{"compound": "gas-phase dissociative ionization e⁻ + Si(NMe2)3(NEtMe) → Si(NMe2)3⁺ + NEtMe + 2 e⁻", "method": "r²SCAN-D4//ωB97X-D3(BJ)", "remark": "not checked against measurements", "minimum energy thermochemically required for the reaction at 0 K [eV]": 8.81}
{"compound": "β-Si3N4", "space_group": "P63/m", "system": "B on Si's site, charge 0, spin 1/2, about Cs symmetry, nucleus: Si with 4 N at 1.73 to 1.74 Å, 3.41 Å from the atom with the most spin, mean of 4 alike", "method": "PBEsol on HSE06 geometries", "remark": "the isotropic part lacks core polarization", "²⁹Si isotropic hyperfine coupling constant [MHz]": 3.63, "²⁹Si anisotropic HFCC A_aniso (A∥ = A_iso + 2A_aniso) [MHz]": -0.36}
{"compound": "SiCl₄ on 1L h-BN, free-standing", "system": "coverage 0.74 per nm², intact", "method": "HSE06-D3//r²SCAN+rVV10", "remark": "not checked against measurements", "adsorbate binding energy Eb (more negative = stronger binding) [eV]": -0.44}
{"compound": "diamond cubic Si", "space_group": "Fd-3m", "system": "interstitial Ir, net spin 0 μB at charge +1 and 1 μB at charge 0", "method": "HSE06", "remark": "the spin is unsure; such values missed their lab check", "Franck–Condon relaxation energy in charge state +1 after a vertical transition from charge state 0 [eV]": 0.12, "Huang–Rhys factor in charge state +1, starting from the geometry of charge state 0": 7.4, "ħΩ (charge +1, +1/0 configuration coordinate) [meV]": 16, "Franck–Condon relaxation energy in charge state 0 after a vertical transition from charge state +1 [eV]": 0.11, "Huang–Rhys factor in charge state 0, starting from the geometry of charge state +1": 8.0, "ħΩ (charge 0, +1/0 configuration coordinate) [meV]": 14}
{"compound": "Pca2₁ ZrO₂ with 6.25% Si on the cation sites", "system": "(001) film at -3% biaxial strain, one quasi-random Zr30Si2O64 cell, uniform polarization reversal through the tetragonal structure", "method": "r²SCAN+rVV10", "remark": "not checked against measurements; the tetragonal structure is distorted", "ferroelectric switching barrier [meV per formula unit]": 67.2, "energy of the polarization-reversed state with respect to the starting state, for a fixed dopant arrangement [meV per formula unit]": 13.8, "switched charge density along c divided by two (Ps) [μC/cm²]": 57.8}
{"compound": "carbon", "space_group": "Fd-3m", "system": "Hᵢ center, neutral, 1 unpaired electron", "method": "PBEsol", "remark": "from a small supercell, whose images affect the defect strongly", "H–C distance to the 2 nearest C neighbors [Å]": 1.13, "H–C stretching force constant for the 2 nearest C neighbors [eV/Å²]": 6.6, "hydrogen–carbon separation for the 3rd to 8th closest neighbouring carbon atoms [Å]": 1.99, "H–C stretching force constant for the 3rd to 8th nearest C atoms [eV/Å²]": 3.9}
{"compound": "gas-phase ion-pair dissociation e⁻ + AsI₃ → AsI₂⁺ + I⁻ + e⁻", "method": "CCSD(T)//ωB97X-D3(BJ)", "remark": "not checked against measurements", "minimum energy thermochemically required for the reaction at 0 K [eV]": 6.85}
{"compound": "gas-phase DEA channel Mo(CO)₄(PF₃) + e⁻ → Mo(CO)₄ + PF₃⁻", "method": "ωB97M-V//ωB97X-D3(BJ)", "remark": "not checked against measurements", "minimum energy thermochemically required for the reaction at 0 K [eV]": 1.85}
{"compound": "gas-phase dissociative electron attachment e⁻ + SiEtF → SiF + C2H5⁻", "method": "PBE0-D3(BJ)//ωB97X-D3(BJ)", "remark": "not checked against measurements", "minimum energy thermochemically required for the reaction at 0 K [eV]": 3.30}
{"compound": "amorphous SiO₂ with 4.1 OH/nm²", "system": "reaction O-H* + Ge2H6 → O-GeH2(GeH3)* + H2, 1.45 nm² cell", "method": "ωB97M-V//r²SCAN+rVV10", "remark": "r2SCAN+rVV10 missed its lab check on barriers; one patch of a glass that a learned potential made; the slab has a lower form", "activation energy Ea referenced to the adsorbed state [eV]": 1.83, "energy of the transition state with respect to the separated reactants [eV]": 1.24}
{"compound": "the aqueous cleavage of the Si-N bond of Si(NH2)(OH)2-NH2 (a cluster model of silicon nitride) by water", "system": "3 further explicit waters, in pure water, associative path", "method": "LC-ωPBE-D3(BJ)/SMD//B3LYP-D4", "remark": "this method missed its lab check", "Gibbs free energy of association of the separated reactants into the reactant complex at 25 °C [kJ mol⁻¹]": 7.2, "relative Gibbs energy of TS1 (Si-O formation, 25 °C, separated reactants taken as zero) [kJ mol⁻¹]": 53.6, "ΔG of the first intermediate (adduct) vs. separated reactants at 25 °C [kJ mol⁻¹]": 50.9, "Gibbs free energy of the second transition state (H transfer) relative to the separated reactants at 25 °C [kJ mol⁻¹]": 54.9, "G(INT2, adduct) − G(separated reactants) at 25 °C [kJ mol⁻¹]": 52.5, "Gibbs energy of the third reaction intermediate (adduct) minus the summed Gibbs energies of the individual reactants at 25 °C [kJ mol⁻¹]": -7.6}
{"compound": "isolated neutral Se–Zr atom pair", "system": "lowest electronic state found", "method": "scalar-relativistic r²SCAN", "energy of the HOMO with the atoms 1.3 Å apart [eV]": -3.42, "energy of the HOMO with the atoms 1.4 Å apart [eV]": -3.43, "energy of the HOMO with the atoms 1.5 Å apart [eV]": -3.86, "energy of the HOMO with the atoms 1.6 Å apart [eV]": -3.67, "energy of the HOMO with the atoms 1.8 Å apart [eV]": -3.66, "energy of the HOMO with the atoms 2 Å apart [eV]": -3.92}
{"compound": "bare RuAl(110) surface", "system": "I atom (bonded to Ti, and to 2 Ru of the surface; one of 3 alike) of intact adsorbed TiI4, coverage 1.00 per nm²", "method": "PBEsol ΔSCF on r²SCAN+rVV10 geometries", "remark": "not checked against measurements; partly dissociated, with a bond stretched by over 18%; at best metastable, as a reacted form is lower", "core-level I 3d5/2 binding-energy shift (relative to I bonded to Ti in gaseous titanium tetraiodide, after adding the adsorbate-free surface's work function) [eV]": -1.35}
{"compound": "zinc-blende gallium monoarsenide", "space_group": "F-43m", "system": "Tiᵢ center, in its lowest form at each charge", "method": "r²SCAN", "one third of the trace of the isotropic elastic dipole tensor, Tr(P)/3, in the +1 charge state with the Fermi energy at the valence-band edge (positive if the defect expands the lattice) [eV]": 6.1}
{"compound": "single-layer In₂S₃ with an α-In₂Se₃-type structure", "system": "relaxed from a polar start, fourfold metal below and sixfold above", "method": "LDA", "remark": "not checked against measurements; another form is lower than the polar one", "calculated band gap [eV]": 1.14}
{"compound": "amorphous TiSi", "system": "without spin", "method": "r²SCAN", "remark": "not checked against measurements; a learned potential made the glass", "density [g/cm3]": 4.21, "density of states at the Fermi level [states/(eV atom)]": 0.58}
{"compound": "wurtzite aluminium nitride", "space_group": "P6₃mc", "method": "PBEsol", "N self-force constant along the softest principal axis [eV/Å²]": 19.9, "intermediate principal value of the onsite force-constant tensor Φii of the nitrogen atom [eV/Å²]": 21.1, "on-site IFC of N (stiffest axis) [eV/Å²]": 21.1}
{"compound": "amorphous HfO₂ with 6.7 OH/nm²", "system": "reaction benzaldehyde → benzaldehyde* (bound by its C and its O), 1.19 nm² cell", "method": "rev-vdW-DF2//r²SCAN+rVV10", "remark": "not checked against measurements; one patch of a glass that a learned potential made", "E(adsorbed products) − E(separated reactants) [eV]": -0.63}
{"compound": "H interstitial near the amorphous HfO₂/amorphous In₃GaZn₂O₈ interface", "system": "6.2 Å into the amorphous HfO2 from interface 2, bonded to 1 O at charge +1, bonded to 3 Hf at charge -1", "method": "r²SCAN", "remark": "one site in one model; a metastable level in HSE06; the H stays a proton, with its electrons on the stack's own atoms; a charge may be bound only by the small cell; the same calculation in HSE06 missed its lab check", "(0/-1) charge transition level above the VBM of amorphous In₃GaZn₂O₈ [eV]": 1.00}
{"compound": "amorphous Al2O3 with 7.2 F per nm²", "system": "C atom (bonded to 3 H and N; one of 2 alike) of intact adsorbed SiMe3(NMe2), coverage 0.90 per nm²", "method": "HSE06 ΔSCF on r²SCAN+rVV10 geometries", "remark": "its lab check passed, but had no case like this; one small patch, and a learned potential made the glass; the surface is metastable, as it has a lower form; a bond of the surface opens", "C 1s binding energy (referenced to the vacuum level of the adsorbate-free surface, calibrated to one measured line) [eV]": 292.13}
{"compound": "WF₆ at the clean hexagonal La₂O₃(0001) surface", "system": "coverage 0.83 per nm², intact", "method": "r²SCAN+rVV10", "remark": "a bond of the surface opens", "surface deformation energy [eV]": 3.72, "distortion energy of the adsorbate, E_dist,ads [eV]": 4.71, "interaction term of the adsorption energy, with adsorbate and surface in their deformed geometries [eV]": -11.24, "E_ads,nl (nonlocal dispersion part of the adsorption energy) [eV]": -0.41}
{"compound": "bare Cu(100) surface", "system": "ordered monolayer of the phosphonic acid C4H11O3P (R-PO(OH)2 → RPO3* + H2, R = butyl), 5.26 molecules per nm², 2 per cell", "method": "optB88-vdW on rev-vdW-DF2 geometries", "remark": "not checked against measurements; noisy by about 0.05 eV", "substrate work function before coating [eV]": 4.83}
{"compound": "gas-phase reaction TaO(NMe2)3 → TaO(NMe2)2 + NMe2", "method": "PBE0-D3(BJ)", "d(Ta-N) to the leaving ligand in the reactant [Å]": 1.986, "total Mayer-Wiberg bond order to the leaving ligand": 0.94, "inverse compliance constant of the breaking bond [N/m]": 352, "Q_Bader(L), L = leaving ligand, reactant geometry [e]": -0.53, "electronic dissociation energy to frozen fragments [kJ mol⁻¹]": 403}
{"compound": "Σ33 (714)[11-2] symmetric tilt grain boundary in bcc Mo", "method": "LAK + Landauer transport", "remark": "the same calculation in r2SCAN missed its lab check", "area-specific resistance [fΩ m²]": 0.838, "average electron reflection coefficient [%]": 49.2, "Landauer G/A [×10¹⁵ S/m²]": 0.5875}